Within DFT (r2SCAN), AlBeMn₄B₄ (I-4m2) is found to have a formation energy from the elements of -0.3 eV per atom.

Ga3Br5 (Pmmn) was studied in r2SCAN+rVV10, where its formation energy from the elements equals -0.8 eV per atom.